Simulation summary

Crystal, System, Method, Remark, Result
α-cristobalite SiO2(101) with 4.9 single silanols per nm², "reaction O-H* + Ge(OEt)4 → O-Ge(OEt)3* + EtOH (first ligand exchange), 1.63 nm² cell", HSE06-D3(BJ)//r2SCAN+rVV10 with a ωB97M-V cluster correction, r2SCAN+rVV10 missed its lab check on barriers, energy barrier relative to the adsorbed reactants 0.99 eV; transition state energy E_TS referenced to the non-interacting reactants -0.39 eV
"Si(100)-(2×1), with one H on each dimer atom", "reaction Si-H* + SiH2Me2 → Si-SiHMe2* + H2 (ligand exchange on a hydrogen-ended surface), 1.18 nm² cell", rev-vdW-DF2//r2SCAN+rVV10, not checked against measurements, "energy barrier relative to the adsorbed reactants 2.09 eV; transition state energy E_TS referenced to the non-interacting reactants 1.78 eV; transition-state energy relative to the adsorbed products 2.16 eV; overall barrier E_b (biggest climb from any state to a downstream state, up to and including desorption) 2.09 eV"